Calculated properties

Calculations on a Si dangling bond (backed by three O) with added F near the interface of SiO2 on Si(001) under 1.5% biaxial tension (3.6 Å from interface 2 on the amorphous SiO2 side) with HISS (remark: one site in one model; shallow levels aren't counted; a lower structure may be missing) yield a stable charge across the gap of Si of 0.00 e.
With r2SCAN+rVV10//rev-vdW-DF2, we obtain for the reaction TiI4* + Si* → TiI3* + SiI* on Si/Ti-terminated C54-TiSi2(131) (axes a < b < c) (remark: the same calculation in rev-vdW-DF2 missed its lab check; a lower path, on which other bonds change too, may exist) an activation barrier from the separately adsorbed reactants of 1.60 eV.
Calculations on a C atom (in a molecule with no bond to the surface; bonded to 3 H and Si; one of 3 alike) of intact adsorbed SiMe3(OMe) on α-Al2O3 (0001) (hydroxylated, bridging OH: 15.3 nm⁻²) (areal coverage of 0.73 per square nanometer) with PBEsol ΔSCF on r2SCAN+rVV10 geometries (remark: not checked against measurements) yield a core-level C 1s binding-energy shift (relative to C bonded to 3 H and Si in gaseous SiMe3(OMe)) of -0.83 eV.
With r2SCAN+rVV10//rev-vdW-DF2, we obtain for the reaction Ni(CH2CHCH2)(Cp)* → Ni(CH2CHCH2)* + (Cp)* on Si-terminated NiSi2(111) precovered with 5.2 I per nm² (lateral cell area: 1.15 nm²) (remark: the same calculation in rev-vdW-DF2 missed its lab check on clean surfaces' barriers; DFT didn't follow the whole path; it binds differently on the clean surface; the clean surface's value is doubtful) an energy of the transition state less that on the clean surface, both relative to the gas of 1.14 eV.
With HSE06 hybrid DFT, we obtain for C-site O adjacent to Si-site Ge in 4H-silicon carbide (P63mc) (minimum-energy configuration at every charge state) (remark: its two charges lie on unlike sites or axes; not checked against measurements) a transition level above the valence band top at a hydrostatic volume change of -1.5% (+2/+1) of 1.849 eV, a transition level above the valence band top at a hydrostatic volume change of +1.5% (+2/+1) of 1.763 eV, a transition level above the valence band top at -2% biaxial strain in the (001) plane (+2/+1) of 1.900 eV, a transition level above the valence band top at +2% biaxial strain in the (001) plane (+2/+1) of 1.507 eV, a transition level above the valence band top at -1% strain under uniaxial stress along [100] in the most favourable orientation (+2/+1) of 1.716 eV and a transition level above the valence band top at +1% strain under uniaxial stress along [100] in the most favourable orientation (+2/+1) of 1.695 eV.
With RPBE//r2SCAN+rVV10, we obtain for the removal of one surface atom as CoCl2(g) on Cl/Co(0001) with 6.3 Cl atoms nm⁻² adsorbed on the originally clean surface (A = 0.63 nm² per surface cell) (remark: not checked against measurements; an upper bound) a removal energy (at the easiest site found, with any ligands taken from the surface) of 3.90 eV.
With RPBE, we obtain for a single Al atom adsorbed at the B step edge (triangular microfacet) of Hf(0001) an energy at the step's foot relative to the terrace of -0.665 eV.
Calculations on Al-site Hf adjacent to N-site C in aluminum nitride (charge -1, spin 1/2, about Cs symmetry, nucleus: Al with 1 C at 1.90 Å and 3 N at 1.90 to 1.91 Å, 3.22 Å from the atom with the most spin) with r2SCAN on HSE06 geometries (remark: the isotropic part lacks core polarization) yield an isotropic ²⁷Al hyperfine coupling a of 30.2 MHz and an axial ²⁷Al hyperfine coupling b (A∥ = a + 2b) of 0.92 MHz.
Calculations on Si substituting for Ru at the RuAl(110)/Ta-terminated WC-type TaN(0001) coincidence interface (one solute atom per 1.51 nm², with TaN strained 1.6% and -0.5% to fit a 6:10 surface-cell match at 24.7° rotation) with r2SCAN meta-GGA (remark: this method missed its lab check; an idealized interface, with no sites tried inside the TaN; a lower, rearranged form isn't counted; the host has moments that may be an artifact; the conductor would break within itself first) yield a Rice-Wang change in the work of separation per solute atom (negative if embrittling) (solute on the TaN fracture surface) of -0.68 eV.
Calculations on gaseous SnH2Cl (name: chlorodihydridotin) with binary-encounter-Bethe (BEB) theory on G0W0 levels//ωB97X-D3(BJ) (remark: not checked against measurements) yield a total electron-impact ionization cross section at 10 eV of 0.142 Å², a total electron-impact ionization cross section at 12 eV of 0.518 Å², a total electron-impact ionization cross section at 15 eV of 2.00 Å², a total electron-impact ionization cross section at 20 eV of 4.33 Å², a total electron-impact ionization cross section at 30 eV of 7.08 Å² and a total electron-impact ionization cross section at 50 eV of 8.71 Å².
With DD-PBE0, we obtain for the O-site F dopant in low-density a-InGaZnO4 (5.24 g/cc) (where the host O had one 1.87 Å bond to Ga and two bonds to In of 2.11 and 2.15 Å) (remark: a learned potential made the glass; not checked against measurements; one site in one model; one of its charges may have a lower form; it settled at another place or with other bonds) a transition level below conduction band (+1/-1) of -0.29 eV.
Calculations on an O atom (bonded to 3 Zr at 1.96 to 2.18 Å; 3.3 Å from the defect's centre; 1.5 Å into the amorphous ZrO2 from the interface) at an O vacancy (charge +1; spin moment 1 μB; 2.8 Å into the amorphous ZrO2 from the interface) in a stack of amorphous ZrO2/amorphous SiO2 heterostructure with PBEsol ΔSCF on HSE06 geometries (remark: atoms' shifts narrowly missed their lab check; one small model of the interface; includes a wider rearrangement of the stack; atoms move off their sites) yield an initial-state part of the O 1s shift (relative to the same atom without the defect) of 0.59 eV and a final-state (screening) part of the O 1s shift (relative to the same atom without the defect) of 0.03 eV.
Calculations on the pre-reaction complex of the gas-phase ligand exchange WH3F3 + AlH3 → WH4F2 + AlH2F (singlet state) with r2SCAN-D4//ωB97X-D3(BJ) (remark: not checked against measurements) yield an enthalpy at 298 K relative to the separated reactants of -114.8 kJ/mol.
With r2SCAN+rVV10, we obtain for a top Mg atom (originally bonded to 5 F) carrying 1 OiPr (the surface has 1 F fewer) on MgF2(110) (1.58 nm² cell) a Bader charge of the Mg atom of 1.78 e, a total Bader charge of the ligands of -0.83 e, an outward displacement of the Mg atom of 0.04 Å, a length of the Mg atom's shortest bond to the surface of 1.93 Å and a number of the Mg atom's remaining bonds to the surface of 4.
With HSE06 hybrid DFT, we obtain for Y-site P in yttrium aluminum garnet (Y3Al5O12) (remark: the host's gap may be too narrow) a transition level above valence band (0/-2) of 5.02 eV and a transition level below conduction band (0/-2) of 1.26 eV.
Calculations on O_i near the a-HfO2/a-Al2O3 interface (site 3.2 Å deep on the a-HfO2 side of interface 2, coordination 1 Al + 1 Hf + 1 O for q = +2, 1 Al + 2 Hf for q = -2) with r2SCAN meta-GGA (remark: one site in one model; a metastable level in HSE06; the glass itself may hold the carrier; its depth differs with its charge; the same calculation in HSE06 missed its lab check) yield a transition level above valence band of amorphous HfO2 (-1/-2) of 0.65 eV.
With harmonic transition-state theory on optB88-vdW//rev-vdW-DF2, we obtain for the cleavage of Al(CH3)2Cl* into Al(CH3)2* and Cl* on Al/Cu-terminated η2-CuAl(001) (setting with b shortest and a longest) (remark: the same calculation in rev-vdW-DF2 missed its lab check on barriers) a log10 of the forward rate constant in s⁻¹ (200 °C) of 8.6, a log10 of the forward rate constant in s⁻¹ (300 °C) of 9.4, a log10 of the forward rate constant in s⁻¹ (400 °C) of 10.0, a log10 of the backward rate constant in s⁻¹ (300 °C, per site at unit coverages) of 10.1 and a log10 of the reaction probability per collision from the gas (300 °C) of 0.0.
With G0W0@ωB97X-D3(BJ)//ωB97X-D3(BJ), we obtain for gaseous RuMe (name: methylruthenium) (remark: not checked against measurements) a binding energy of occupied level 7 (counted from the highest, with levels of like energy grouped) of 13.2 eV and a binding energy of occupied level 8 (counted from the highest, with levels of like energy grouped) of 20.9 eV.
Calculations on interstitial C next to a vacancy of Cu in CuAl2 (I4/mcm) with RPBE + defect scattering theory (remark: not checked against measurements) yield a residual resistivity in the dilute limit (averaged over directions) of 10.7 μΩ cm per at.%.
With harmonic transition-state theory on RPBE//rev-vdW-DF2, we obtain for SiH3Cl* → SiH3* + Cl* on Co-precovered, Si-terminated CoSi2(111) (5.4 Co/nm²) (lateral cell area: 1.12 nm²) (remark: an adsorbed state may be short-lived; it may split as it lands; the barrier may be too low, as DFT didn't follow the whole path) a log10 of the forward rate constant in s⁻¹ (200 °C) of 6.8, a log10 of the forward rate constant in s⁻¹ (300 °C) of 7.7 and a log10 of the forward rate constant in s⁻¹ (400 °C) of 8.4.
With rev-vdW-DF2, we obtain for the band of the Si-O stretch of OH bonded to Si (mixed with the bend of OH bonded to Si; motion of the slab's own bonds; the higher in wavenumber of 2 such; one mode per cell) at the reacting site before the step O-SiMe3* + SiH2(NEt2)2 → O-SiH2(NEt2)* + SiMe3(NEt2) (earlier: SiMe3(NMe2) binds at O-H and loses NMe2 as HNMe2) on (101) surface of α-cristobalite SiO2 with 4.9 Q³ silanols/nm² (A_cell = 1.6 nm²) a mean length of the stretching bonds of 1.645 Å.
Calculations on gaseous HfMe(OMe) (name: methoxo(methyl)hafnium) with G0W0@ωB97X-D3(BJ)//ωB97X-D3(BJ) (remark: not checked against measurements) yield a binding energy of occupied level 7 (counted from the highest, with levels of like energy grouped) of 15.8 eV, a binding energy of occupied level 8 (counted from the highest, with levels of like energy grouped) of 21.5 eV, a binding energy of occupied level 9 (counted from the highest, with levels of like energy grouped) of 22.2 eV and a binding energy of occupied level 10 (counted from the highest, with levels of like energy grouped) of 30.4 eV.
Calculations on Si3H8* → SiH3SiH2SiH2* + H* on I-precovered, Si-terminated NbSi2(10-12) (5.2 I/nm²) (lateral cell area: 1.53 nm²) with optB88-vdW//rev-vdW-DF2 (remark: the same calculation in rev-vdW-DF2 missed its lab check on clean surfaces' barriers; the surface itself rearranges; the layer rearranges into a higher form than its reference, and a lower one may exist; any barrier to entering the layer is left out; no saddle, as the path falls straight to the products) yield an energy of the proposed path's top relative to the gas-phase reactant of -0.46 eV.
Calculations on F⁻-induced Zr–O bond scission in the ZrO2 model cluster Zr(OH)3-OZr(OH)3 in water (explicit solvation by 3 further H2O, 1 mol dm⁻³ etchant, mechanism in which the metal first coordinates the new ligand) with r2SCAN-D4/SMD//B3LYP-D4 (remark: this method missed its lab check; includes the metal's uptake of water; the metal may hold too few waters; forms with a further bridge, which can be much lower, were left out) yield a Gibbs energy of the reactant complex relative to the separated reactants (25 °C) of -42.3 kJ/mol, a Gibbs energy of the first transition state relative to the separated reactants (Zr-F forms, 25 °C) of -27.2 kJ/mol, a Gibbs energy of the intermediate relative to the separated reactants (with the bond whole and a new group other than water on the metal, 25 °C) of -97.8 kJ/mol and a Gibbs energy of the second transition state relative to the separated reactants (Zr-O breaks, 25 °C) of -51.4 kJ/mol.